Q: What does detailed balance with unit sticking on rev-vdW-DF2 give for SiFI3 adsorbed on Co/Si-terminated CoSi2(110) (remark: this method missed its lab check on binding energies)?
A: The log10 of the desorption rate constant in s⁻¹ (200 °C) is 6.9, the log10 of the desorption rate constant in s⁻¹ (300 °C) is 8.6 and the log10 of the desorption rate constant in s⁻¹ (400 °C) is 9.8.

Task: estimate the r2SCAN+rVV10 result for the reaction B-O + HBr → B-Br + H-O of one molecule with one B-O bond in amorphous Si<sub>28</sub>B<sub>6</sub>P<sub>4</sub>O<sub>75</sub> (BPSG, 3 B : 2 P : 14 Si) (at one 1.35 Å bond picked for a low product, with the attacked B bonded to 3 O, and the leaving O to 1 B and 1 Si at an angle of 134° to the bond, at the transition state) (remark: the glass is a bond-switching model; the attacked bond doesn't fully break).
Answer: imaginary wavenumber with the rest of the glass held still 300 cm-1, distance from the attacked B to the leaving O 1.46 Å, distance from the attacked B to the molecule's Br 2.98 Å, distance from the molecule's Br to the transferred H 2.28 Å and distance from the leaving O to the transferred H 1.01 Å